When an O atom (bonded to 2 Ga and 2 Zn; 3.45 Å from the defect) at interstitial H (charge -1; as a hydroxyl; nearest metals Ga at 2.6 Å, Ga at 2.6 Å, Zn at 3.1 Å, Zn at 3.1 Å and Zn at 3.2 Å) in amorphous InGaZnO4 (cooled at 3 K/ps) is calculated with r²SCAN (remark: not checked against measurements; a learned potential made the glass; metals trap two of the electrons, and in HSE06 such forms are almost never as stable as charge +1; includes a lasting rearrangement of the glass; without the cell's charged background, about 0.2 eV higher per unit of positive charge; with the core hole its sign may differ), the initial-state contribution to the O 1s binding energy shift from the average over O atoms in the defect-free film is 0.95 eV and the O 1s BE shift (initial state only, same atom, defective minus pristine) is 0.11 eV.